Calculated properties

Crystal	System	Method	Remark	Result
N on O's site in a stack of amorphous HfO2 between TaN(001) electrodes	2.1 Å from the electrode's outer plane at interface 1, at a site bonded to 3 Hf + 1 Ta, 8.0×10¹³ per cm²	PBEsol	one site in one model	number of electrons transferred from the defect to the electrode (Bader) -0.33; QTAIM atomic charge of N -1.65 e
C on O's site in a stack of monoclinic HfO2(010) between TiN(001) electrodes with 7.5 more O per nm²	1.0 Å from the electrode's outer plane at interface 1, at a site bonded to 1 Hf + 1 Ti, 9.4×10¹³ per cm²	PBEsol	one site in one model; the defect moves or rebonds away from this site	number of electrons transferred from the defect to the electrode (Bader) 1.11; QTAIM atomic charge of C 0.26 e
H on O's site in a stack of amorphous HfO2 and amorphous SiO2 between TiN(001) electrodes with 1.7 more O per nm²	2.1 Å from the electrode's outer plane at interface 1 (with the amorphous HfO2), at a site bonded to 2 Hf + 1 Ti, 8.6×10¹³ per cm²	LAK	one site in one model	number of electrons transferred from the defect to the electrode (Bader) 0.49; QTAIM atomic charge of H -0.68 e
interstitial nitrogen in an amorphous Al₂O₃ stack between TiN(001) electrodes	1.7 angstrom from the electrode's outer atomic plane at interface no. 1, 8.6×10¹³ per square centimetre	HSE06	one site in one model	number of electrons transferred from the defect to the electrode (Bader) -1.63; QTAIM atomic charge of N -1.87 e
V_O in Pt(111)/a-HfO₂/Pt(111)	2.1 Å from the terminating plane of the electrode at interface 1, local bonding 2 Hf + 1 Pt, density per area 9.9×10¹³ cm⁻²	r2SCAN	one site in one model	number of electrons transferred from the defect to the electrode (Bader) 0.93; closest Hf···Pt contact across the vacant site 3.05 Å
O_i defect in an MIM stack, Mo(110)/a-Al₂O₃/Mo(110)	8.8 Å from the outermost electrode plane at interface 1, in a-Al₂O₃, 8.9×10¹³ cm⁻²	LAK	one site in one model; includes another atom's leaving its site; unstable Bader basins	number of electrons transferred from the defect to the electrode (Bader) -0.81; QTAIM atomic charge of O -1.73 e
interstitial O in a stack of amorphous SiO₂ between Ru(0001) electrodes with 1.1 more O per nm²	1.1 angstrom from the electrode's outer atomic plane at interface no. 2, 10.5×10¹³ per square centimetre	r2SCAN	one site in one model	number of electrons transferred from the defect to the electrode (Bader) -0.86; O–Ru bond length, the shortest bond of the O atom 1.97 Å; QTAIM atomic charge of O -0.91 e
F on O's site in a stack of orthorhombic Hf0.5Zr0.5O2 between W(001) electrodes with 6.0 more O per nm²	1.9 Å from the terminating plane of the electrode at interface 2, local bonding 1 Hf + 2 W, density per area 7.5×10¹³ cm⁻²	LAK	one site in one model	number of electrons transferred from the defect to the electrode (Bader) 0.51; QTAIM atomic charge of F -0.83 e
O_i defect in a TiN(001)/a-ZrO₂/TiN(001) capacitor stack with an added O areal density of 5.2 nm⁻²	1.9 angstrom from the electrode's outer atomic plane at interface no. 1, 8.6×10¹³ per square centimetre	r2SCAN	one site in one model	number of electrons transferred from the defect to the electrode (Bader) -0.91; O–Ti bond length, the shortest bond of the O atom 1.99 Å; QTAIM atomic charge of O -1.22 e
substitutional silicon on the zirconium site in an orthorhombic Hf₀.₅Zr₀.₅O₂ capacitor with TiN(111) top and bottom electrodes	2.1 Å from the electrode's outer plane at interface 1, at a site bonded to 6 O, 6.3×10¹³ per cm²	HSE06	one site in one model; the defect moves or rebonds away from this site; includes another atom's leaving its site; run without spin	number of electrons transferred from the defect to the electrode (Bader) -0.18; QTAIM atomic charge of Si -0.44 e
interstitial O in a stack of amorphous SiO₂ between W(110) electrodes with 1.8 more O per nm²	1.2 angstrom from the electrode's outer atomic plane at interface no. 1, 8.8×10¹³ per square centimetre	HSE06	one site in one model	number of electrons transferred from the defect to the electrode (Bader) -1.10; QTAIM atomic charge of O -1.19 e
H_i in an m-HfO₂(010) stack with W(110) electrodes on both sides	2.0 angstrom from the electrode's outer atomic plane at interface no. 1, 9.4×10¹³ per square centimetre	r2SCAN	one site in one model	number of electrons transferred from the defect to the electrode (Bader) -0.42; H–W bond length, the shortest bond of the H atom 1.81 Å; QTAIM atomic charge of H -0.62 e
O vacancy in an W(110)–a-Al₂O₃–W(110) sandwich containing 6.2 surplus O atoms per nm²	1.3 Å from the terminating plane of the electrode at interface 1, local bonding 1 Al + 3 W, density per area 8.8×10¹³ cm⁻²	HSE06	one site in one model; unstable Bader basins	number of electrons transferred from the defect to the electrode (Bader) 1.20
interstitial O in a stack of amorphous HfO2 between Ti3AlC(001) electrodes	1.8 Å from the electrode's outer plane at interface 2, 7.2×10¹³ per cm²	HSE06	one site in one model; run without spin	number of electrons transferred from the defect to the electrode (Bader) -0.95; QTAIM atomic charge of O -1.55 e
O vacancy in amorphous SiO₂ stack with TaN(001) electrodes and 4.0 extra O per nm²	2.0 Å from the terminating plane of the electrode at interface 2, local bonding 1 Si + 1 Ta, density per area 8.0×10¹³ cm⁻²	r2SCAN	one site in one model	number of electrons transferred from the defect to the electrode (Bader) 0.27; closest Si···Ta contact across the vacant site 2.84 Å